A surface Ti atom (bonded to 7 Si, and to Cl of the adsorbate; 0.1 Å above the adsorbate-free surface's top heavy atom) beside reacted AlMeCl2 (inserted into a surface bond) on TiSi2(001) (Strukturbericht C54, clean surface) (coverage 0.64 per nm²) was studied in RPBE ΔSCF on r2SCAN+rVV10 geometries (remark: its lab check passed, but had no case like this; the thin slab distorts; the surface is metastable, as it has a lower form; its calibration, in a metal, may not carry over; other products may be lower), where its EB(Ti 2p3/2) (EF = 0, calibrated to one experimental line) equals 454.01 eV.

Zr at the Cu(111)/Ti(0001) coincidence interface (one solute atom per 0.66 nm², matched at 4:3 surface cells, rotated by 30°, Ti strained by -0.6% and -0.6%) was studied in RPBE (remark: the same calculation in r2SCAN missed its lab check; an idealized interface, with no sites tried inside the Ti; the conductor would break within itself first), where its Rice-Wang change in work of separation per solute atom, solute on the Cu fracture surface (negative if embrittling) equals 0.15 eV.

Within HSE06 on r2SCAN geometries, a Ga atom (bonded to 4 O; 2.53 Å from the defect) at interstitial H (charge -1; as a hydroxyl; nearest metals Ga at 2.5 Å, Zn at 2.5 Å, Ga at 2.5 Å, Ga at 2.7 Å and Ga at 2.8 Å) in a-Ga-Zn-O (cation ratio Ga:Zn = 2:1) (remark: such values missed their lab check; a learned potential made the glass; metals trap two of the electrons) is found to have a ⁷¹Ga quadrupole coupling C_Q (eQV_zz/h) of 27.1 MHz.

A Ga atom (bonded to 5 O; to 6 O without the defect; 2.17 Å from the defect) at an O vacancy holding one H (charge +1; as H on metal; the missing O was bonded to 3 In and 1 Ga; nearest metals In at 2.1 Å, Ga at 2.2 Å, In at 2.2 Å, In at 2.5 Å and In at 3.4 Å) in a-In-Ga-O (cation ratio In:Ga = 3:1) was studied in HSE06 on r2SCAN geometries (remark: such values missed their lab check; a learned potential made the glass), where its ⁷¹Ga quadrupole coupling C_Q (eQV_zz/h) equals -16.8 MHz.

thermal ALD of RuAl on Al/Ru-terminated RuAl(110) from RuCp2, then Al(CH3)3 (doses: 10 Pa for 2 s then 100 Pa for 10 s, with 5 s purges) was studied in a mean-field microkinetic model on RPBE//rev-vdW-DF2 (worse than guessing on published processes) (remark: this model missed its lab check; the model has no sink for the precursor's carbon, so any that stays limits growth; no growth of RuAl, with solid C favoured; that may be false, as this functional puts deposition too far uphill), where its net Al GPC at 100 °C equals 0.00 atoms/nm², its net Ru GPC at 100 °C equals 0.00 atoms/nm², its net Al GPC at 200 °C equals 0.00 atoms/nm², its net Ru GPC at 200 °C equals 0.00 atoms/nm², its net Al GPC at 300 °C equals 0.00 atoms/nm² and its net Ru GPC at 300 °C equals 0.00 atoms/nm².

Within rev-vdW-DF2//r2SCAN+rVV10, the reaction GeH4(g) → GeH3* + H* (dissociative adsorption; GeH3 goes to the Al adatom and H to the N rest atom) at an adatom and the nearest rest atom (bare Al and bare N) on clean (2×2)-reconstructed AlN(000-1) with aluminum adatoms (1.00 nm² cell) (remark: not checked against measurements) is found to have a reactant adsorption energy (negative if bound) of -0.52 eV and an energy change from the separated reactants to the product, at the best site located of -2.71 eV.

Within RPBE//r2SCAN+rVV10, the removal of one surface atom as HfF(g) on initially unpassivated HfN(100) with fluorine adsorbed to an areal density of 7.4 atoms/nm² (0.81 nm² cell) (remark: not checked against measurements; an upper bound; r2SCAN+rVV10's magnetism here may be an artefact) is found to have a removal energy at the easiest site found, with any ligands taken from the surface of 5.68 eV.

Within r²SCAN, an In atom (bonded to 5 O; 3.97 Å from the defect) at interstitial H (charge -1; as H on metal; nearest metals Zn at 1.7 Å, Zn at 1.8 Å, Zn at 2.8 Å, Zn at 3.1 Å and In at 3.5 Å) in a-In-Zn-O (cation ratio In:Zn = 1:1) (remark: not checked against measurements; a learned potential made the glass; usually not the lowest form at this charge; without the cell's charged background, about 0.2 eV higher per unit of positive charge; with the core hole its sign may differ) is found to have an In 1s BE shift (initial state only) vs. mean In BE of the defect-free film of -0.06 eV and an initial-state In 1s core-level binding energy shift relative to the same atom in the defect-free structure of 0.07 eV.